DFT results

LiCl2(100) surface (P-1), film thickness 10.5 Å
functional: SG4
ionisation energy: 6.93 eV

SrCaZn2Si2(11-20) surface (P-3m1), film thickness 4.2 Å
functional: HSE06
ionisation energy: 3.00 eV

Sr2HfPbO6 (P21/c), (010) surface, 8.8 Å film
functional: TASK
ionisation energy: 6.11 eV

TiSn3S8 (P2/m), sheet, 1 layer
functional: r2SCAN+D3(BJ)
ionisation energy: 6.78 eV

LaBiO4, film, in (001) orientation,, slab thickness of about 10 Å, indexed in the ordered cell, O atoms nearest the surface replaced with S
functional: HSE06
ionisation energy: 6.59 eV

CrSeI (P21/m), nanosheet, 1L
functional: HSE06
ionisation energy: 5.88 eV

cadmium diarsenide (CdAs2) (P21/c), (001)-oriented surface, film thickness 4.1 Å
functional: r2SCAN
ionisation energy: 5.29 eV

aluminium niobate (AlNbO4) (C2/c), (010)-oriented surface, film thickness 5.0 Å
functional: PBEsol
ionisation energy: 6.78 eV

bismuth(III) telluride (Bi2Te3), neutral Bi monovacancy (5-fold site) in a sheet, periodic cell with 30 atoms
functional: BLYP
ionisation energy: 4.16 eV

AcAt3 (P63/m), (0001) surface, 4.9 Å film
functional: sX-LDA
ionisation energy: 7.27 eV

Zn3STe2(100) surface (Imm2), film thickness 12.4 Å
functional: HSE06
ionisation energy: 6.01 eV

ZrWMoS6 (Cm), nanosheet, 1L
functional: HSE06+D3
ionisation energy: 6.59 eV

In5N2P3(010) surface (Cm), film thickness 3.9 Å
functional: HSE06
ionisation energy: 5.97 eV

HgZn3STe3(010) surface (Amm2), film thickness 8.5 Å
functional: r2SCAN+rVV10
ionisation energy: 5.38 eV

Pb3CdSeTe3(010) surface (Cm), film thickness 4.4 Å
functional: r2SCAN
ionisation energy: 5.13 eV

MgCu2SiS2Se2 (Fmm2), (110) surface, 8.3 Å film
functional: HSE06
ionisation energy: 6.07 eV

ordered PbS0.5Se0.5(001) surface (P4/nmm), film thickness 12.3 Å
functional: TASK
ionisation energy: 4.42 eV

manganese gallate (MnGa2O4) (C2/m), (110)-oriented surface, film thickness 8.6 Å
functional: r2SCAN+rVV10
remark: not the ground state
ionisation energy: 4.46 eV

In2GaP2As (Cm), (010) surface, 4.1 Å film
functional: HSE03
ionisation energy: 5.67 eV

NaGeP(11-20) surface (P63mc), film thickness 5.4 Å
functional: r2SCAN
ionisation energy: 4.02 eV

TiMoVO6(100) surface (P42nm), film thickness 7.0 Å
functional: HISS
remark: doubtful: this k-mesh is coarse for a metal
ionisation energy: 7.10 eV

SrSiAs2, (110) film, about 10 Å thick (on the ordered crystal's own axes)
functional: HLE16
ionisation energy: 5.17 eV

ordered AlAs0.4Sb0.6(11-20) surface (R3m), film thickness 6.3 Å
functional: LDA
ionisation energy: 5.19 eV

Cu2ZrS3(110) surface (C2/m), film thickness 10.9 Å
functional: LDA
ionisation energy: 5.66 eV

CdI2-type silicon disulfide (P-3m1), nanosheet, 1L
functional: r2SCAN+D3(BJ)
ionisation energy: 6.75 eV

Ti2Fe3Sb2(11-20) surface (R3m), film thickness 10.4 Å
functional: HSE06
ionisation energy: 4.33 eV

CaOCl, nanosheet
functional: LDA
ionisation energy: 7.78 eV

lithium magnesium nitride (LiMgN) (F-43m), (110)-oriented surface, film thickness 7.0 Å
functional: WC
ionisation energy: 3.52 eV

Rb2SnZn2Te4(010) surface (C2/m), film thickness 4.4 Å
functional: r2SCAN
ionisation energy: 4.46 eV

BeCdSe2(100) surface (Pmn21), film thickness 11.7 Å
functional: HISS
ionisation energy: 6.72 eV

Ag2GeSSe2(100) surface (Cmc21), film thickness 18.2 Å
functional: r2SCAN
ionisation energy: 5.58 eV

Mg2Cd3S4Se(11-20) surface (R3m), film thickness 6.2 Å
functional: MS-PBEl
ionisation energy: 5.92 eV